With r2SCAN ΔSCF on r2SCAN+rVV10 geometries, we obtain for a surface Rh atom (bonded to 9 Rh, and to Cl of the adsorbate; level with the adsorbate-free surface's top heavy atom; one of 6 alike) beside reacted SOCl2 (split into OS (on Rh) and 2 × Cl (on Rh)) on clean Rh(111) (adsorbed at an areal density of 1.01/nm²) (remark: other products may be lower) a core-level Rh 3d5/2 binding energy (from the Fermi level, calibrated to one measured line) of 306.85 eV, a core-level Rh 3d5/2 binding-energy shift (relative to the substrate's own line) of -0.37 eV, an initial-state part of the Rh 3d5/2 shift (relative to the substrate's own line) of -0.42 eV and a final-state (screening) part of the Rh 3d5/2 shift (relative to the substrate's own line) of 0.05 eV.